Computed values

| crystal | space group | system | method | remark | result |
|---|---|---|---|---|---|
| GaAs | - | Au_{Ga}, ground-state structure at each charge state q | DD-r2SCAN | - | isotropic elastic dipole in charge state -2 with the Fermi level at the VBM (positive for lattice expansion) 2.9 eV |
| rock-salt TaC | Fm-3m, #225 | Pd_{Ta} | RPBE | not checked against measurements | diagonal component of the isotropic elastic dipole tensor, P_11 = P_22 = P_33 (positive for lattice expansion) 3.2 eV |
| W | - | V_{W}-Mo_{W} complex, most stable configuration on the diffusion path | r²SCAN | a rival form or path lies close; the same calculation in PBEsol missed its lab check | diagonal component of the isotropic elastic dipole tensor, P_11 = P_22 = P_33 (positive for lattice expansion) -11.4 eV |